Computed values

Compound; Symmetry; System; Method; Result
AuF; P21/m; electrons; HSE06 + spin-orbit coupling; "Seebeck coefficient at 900 K and a carrier concentration of 1e+18 cm⁻³ 107 μV K⁻¹; Seebeck coefficient at 900 K and a carrier concentration of 1e+19 cm⁻³ 89 μV K⁻¹; Seebeck coefficient at 900 K and a carrier concentration of 1e+20 cm⁻³ -123 μV K⁻¹; Seebeck coefficient at 900 K and a carrier concentration of 1e+21 cm⁻³ -184 μV K⁻¹"
Bi2InS4F; No. 12; hole transport; r2SCAN + spin-orbit coupling; "Seebeck coefficient at 600 K and a carrier concentration of 1e+18 cm⁻³ 756 μV K⁻¹; Seebeck coefficient at 600 K and a carrier concentration of 1e+19 cm⁻³ 558 μV K⁻¹; Seebeck coefficient at 600 K and a carrier concentration of 1e+20 cm⁻³ 361 μV K⁻¹; Seebeck coefficient at 600 K and a carrier concentration of 1e+21 cm⁻³ 175 μV K⁻¹"